Calculated properties

formula  symmetry  system  theory  average DOS within approximately ±0.2 eV of the Fermi level [states/eV per atom]
TlRh2CaSi  I4mm, #107  at 5 GPa  LDA  0.403